Crystal	Case	Method	Remark	Result
AlSb/GaSb₀.₉₃₇₅As₀.₀₆₂₅ interface, strained to GaSb (001)	-	HSE06 + SOC	-	CBM of GaSb0.9375As0.0625 relative to AlSb -0.522 eV; VBM of AlSb relative to GaSb0.9375As0.0625 -0.434 eV; theoretical energy gap of AlSb 1.456 eV; theoretical energy gap of GaSb0.9375As0.0625 0.500 eV
TiPt₈ on 4H-SiC(0001)	-	r²SCAN	-	specific interfacial energy 0.50 J m⁻²
GaN/amorphous Sr₀.₆Sm₀.₄O₁.₂ interface	-	r2SCAN with hybrid band edges	a learned potential made the glass; this method failed a lab check: barrier for electrons; 4f levels left out	CBM of Sr₀.₆Sm₀.₄O₁.₂ relative to GaN 1.144 eV
GaN/amorphous Ti₀.₃Zr₀.₇O₂ interface	-	r2SCAN with hybrid band edges	a learned potential made the glass	VBM of GaN relative to Ti0.3Zr0.7O2 0.765 eV
As in place of Ge or Si at the interface of NiSi0.5Ge0.5(10-1) on Si0.5Ge0.5(111)	1.88×10¹⁴ per cm²	r²SCAN	an idealized interface; this method failed its lab check	n-type SBH 0.39 eV; p-type Schottky barrier height 0.21 eV
Li(111)/MgO₂H₂(0001) interface	-	r2SCAN+rVV10	-	closest atomic contact across the interface 2.02 angstrom; interfacial dipole 3.33 eV
Cs₂PtCl₆(111)/SnF₃(111) junction	-	r2SCAN+rVV10 with HSE06 band edges	-	VBM of Cs₂PtCl₆ relative to SnF₃ -0.36 eV; CBM of Cs₂PtCl₆ relative to SnF₃ -1.18 eV
SiC(111)B [F4̄3m]/AlN(0001)A interface	-	r2SCAN+rVV10	-	interfacial work of separation 7.05 J m⁻²; minimum atom–atom separation across the interface 1.91 angstrom; interfacial dipole 0.57 eV
ZnSnP₂(100)/BeTe(100) interface, fit 2	-	r2SCAN+rVV10	-	interfacial work of separation 1.85 J m⁻²; minimum atom–atom separation across the interface 2.18 angstrom; interfacial dipole -0.87 eV
RuO₂(101)/Pr₂O₂Se(0001) interface	-	r2SCAN+rVV10	-	closest atomic contact across the interface 1.98 angstrom; interfacial dipole 1.18 eV
GaZr/amorphous HfO₂ stack	-	r²SCAN	a learned potential made the glass; this method failed a lab check: effective work function on HfO₂	gate electrode EWF 3.614 eV
Ru(0001)/1L arsenene	-	r2SCAN+rVV10 with HSE06 band edges	this method failed a lab check: a barrier's change between two contacts, against spectra	n-type Schottky barrier height 0.838 eV; p-type Schottky barrier height 1.267 eV
P-3m1 Ta2C(0001) on I4/m Ba2CaWO6(101)	-	r2SCAN+rVV10	this method failed a lab check: work of separation	interfacial work of separation 1.24 J m⁻²
GaN/amorphous Al₀.₅Ti₀.₅O₁.₀₇N₀.₄₆ interface	-	r²SCAN	a learned potential made the glass	dielectric film density 3.315 g cm⁻³; electronic contribution to the insulator's dielectric constant 4.625
ZnSnSb₂(110)/CdTe(110) junction	-	HSE06	not checked against measurements	VBM of ZnSnSb₂ relative to CdTe 0.82 eV; CBM of ZnSnSb₂ relative to CdTe -0.11 eV
cubic CdSe(110)/SrCN₂(112̄0) junction	-	r2SCAN+rVV10 with HSE06 band edges	-	VBM of CdSe relative to SrCN₂ 0.54 eV; CBM of CdSe relative to SrCN₂ -2.48 eV
CoPt₃ on 4H-SiC(0001̄)	-	r2SCAN with HSE06 band edges	this method failed its lab check	n-type Schottky barrier height 0.98 eV; p-type Schottky barrier height 2.16 eV
LuIr₂(111)/TiS₃(101̄) interface	-	r2SCAN+rVV10	-	closest atomic contact across the interface 2.20 angstrom; interfacial dipole -0.95 eV
largely disordered AgCr/amorphous HfO₂ stack	-	r2SCAN with HSE06 band edges	a learned potential made the glass; doubtful	p-type Schottky barrier height 4.18 eV
Y₃Si₅ on Ge(111)	-	r2SCAN with HSE06 band edges	-	n-type Schottky barrier height 0.11 eV; p-type Schottky barrier height 0.55 eV
RuAl(110)/Sr-terminated SrHfO₃(101) interface	-	r2SCAN+rVV10 with HSE06 band edges	-	n-type Schottky barrier height 2.36 eV
1L-WTeSe/1L-W₀.₅Mo₀.₅S₂	-	r2SCAN+rVV10	-	adhesion energy 17.71 meV/Å^2; interfacial distance 3.479 angstrom; interfacial dipole -0.013 eV
LaCuO₂(011̄2)/AgScO₂(112̄0) interface	-	r2SCAN+rVV10	-	interfacial work of separation 1.12 J m⁻²; closest atomic contact across the interface 2.08 angstrom; interfacial dipole -0.15 eV
Pmc21 ScAlN2(010) [wurtzite (10-10)] on Pnma NdBO3(101)	-	r2SCAN+rVV10	-	interfacial work of separation 1.77 J m⁻²; closest atomic contact across the interface 2.15 angstrom; interfacial dipole -0.40 eV
Al(111) contact on Na₂Se(111)	-	r2SCAN+rVV10 with HSE06 band edges	this method failed a lab check: a barrier's change between two metals on one substrate	n-type Schottky barrier height 0.94 eV; p-type Schottky barrier height 2.01 eV
Tl(0001)/layered boron nitride-type BN(0001) interface	-	r2SCAN+rVV10	-	film–substrate separation 3.59 angstrom
largely disordered Sc₃V/amorphous HfSiO₄ stack, interfacial oxygen 2 nm⁻²	-	r2SCAN with HSE06 band edges	a learned potential made the glass; doubtful	p-type Schottky barrier height 4.904 eV
SrZnF₄(001)/ZnGeP₂(100) interface	-	r2SCAN+rVV10	-	interfacial work of separation 0.64 J m⁻²; closest atomic contact across the interface 2.03 angstrom; interfacial dipole -1.37 eV
Ba₃Nb₂O₈(0001)/AlInN₂(100) [wurtzite (11-20)] interface	-	r2SCAN+rVV10	-	interfacial work of separation 0.92 J m⁻²; closest atomic contact across the interface 1.85 angstrom; interfacial dipole -3.51 eV
AgAlS₂(101)/LaCuO₂(011̄2) interface	-	r2SCAN+rVV10	-	interfacial work of separation 1.37 J m⁻²; closest atomic contact across the interface 1.76 angstrom; interfacial dipole 2.13 eV
SnF₄(001)/SiC₂N₄(100) junction	-	r2SCAN+rVV10 with HSE06 band edges	-	VBM of SnF₄ relative to SiC₂N₄ -3.51 eV; CBM of SnF₄ relative to SiC₂N₄ -3.53 eV
4H-SiC/amorphous Hf₀.₇Dy₀.₃O₁.₈₅ interface	-	r2SCAN with hybrid band edges	a learned potential made the glass; 4f levels left out	VBM of 4H-SiC relative to Hf₀.₇Dy₀.₃O₁.₈₅ 2.208 eV